When Ca2NF (Pnma) is calculated with revTPSS, the formation energy from the elements is -2.03 eV per atom.

We ran r2SCAN meta-GGA on triclinic In6TlO9F3 (P1, triclinic) and found that its shear modulus of elasticity is 50 GPa and its modulus of elasticity in tension is 135 GPa.

We ran r2SCAN meta-GGA on the (211) surface of NdB3C3 (Pm-3n) and found that its specific surface energy is 0.83 J m⁻².

We ran r2SCAN+rVV10 on trigonal Mo6O17 (P-3m1, trigonal) and found that its cell volume per atom is 14.3 Å³ per atom.

We ran DFT-LDA on tetragonal ReV2(101) (I4/mmm, tetragonal) and found that its specific surface energy is 3.80 J m⁻².

When rhombohedral La2C3O9 (R-3c, rhombohedral) is calculated with HSE06 hybrid DFT, the cell volume per atom is 14.3 Å³ per atom.

When orthorhombic lanthanum gadolinium oxide(121) (Pnma, orthorhombic) is calculated with r2SCAN meta-GGA, the specific surface energy is 1.03 J m⁻².

When orthorhombic Co3Pr2Ge5(010) (Ibam, orthorhombic) is calculated with RPBE, the DFT-RPBE adsorption energy E_ads of H is 0.00 eV.

We ran r2SCAN meta-GGA on κ-gallium sesquioxide(010) (Pna21, orthorhombic) and found that its VBM depth below vacuum is 7.40 eV.

We ran r2SCAN+rVV10 on monoclinic Al5InZn3Se12 (C2, monoclinic) and found that its calculated band-gap energy is 2.02 eV.

We ran r2SCAN meta-GGA on trigonal Ga2ScLu3Sr9O18(10-11) (P-3c1, trigonal) and found that its specific surface energy is 1.27 J m⁻².

When tetragonal RhCu2SiTe4 (I-42m, tetragonal) is calculated with HSE06 hybrid DFT, the cell volume per atom is 26.5 Å³ per atom.